With PBE, we obtain for Hg2Au7I11 in C2, monoclinic a theoretical density of 2.40 g/cc, an energy relative to competing phases of 17 meV/atom and a cohesive energy per atom of 1.93 eV atom⁻¹.
With r2SCAN, we obtain for RbMn2AsPo in P4/nmm, tetragonal a theoretical density of 5.55 g/cc, an energy relative to competing phases of 89 meV/atom, a cohesive energy per atom of 3.03 eV atom⁻¹ and a density of states at the Fermi level of 0.59 per eV per atom.
With r2SCAN, we obtain for YPd2Pt in P4/mmm a theoretical density of 12.01 g/cc, an energy relative to competing phases of -4 meV/atom, a cohesive energy per atom of 5.45 eV atom⁻¹ and a density of states at the Fermi level of 0.48 per eV per atom.
Calculations on Cs2AgHgF6 in I4/mmm, tetragonal with r2SCAN yield a theoretical density of 6.03 g/cc, an energy relative to competing phases of 4 meV/atom and a cohesive energy per atom of 3.14 eV atom⁻¹.
Calculations on Zr5Al3O in P6_3/mcm, hexagonal with r2SCAN yield a theoretical density of 5.58 g/cc, an energy relative to competing phases of 31 meV/atom, a cohesive energy per atom of 5.69 eV atom⁻¹ and a density of states at the Fermi level of 0.53 per eV per atom.
Calculations on ZnMnS2 in P3m1, trigonal with r2SCAN yield a theoretical density of 3.73 g/cc, an energy relative to competing phases of 15 meV/atom and a cohesive energy per atom of 3.69 eV atom⁻¹.
Calculations on TlMnCl3 in Pnma, orthorhombic with r2SCAN+U yield a theoretical density of 4.81 g/cc and an energy relative to competing phases of 9 meV/atom. As measured, TlMnCl3 (phase not stated) has a density of 4.856 g/cm³ (298 K, from lattice constants).
With r2SCAN, we obtain for Li3TaS4 in Pmn2_1, orthorhombic a theoretical density of 3.14 g/cc and a cohesive energy per atom of 4.44 eV atom⁻¹.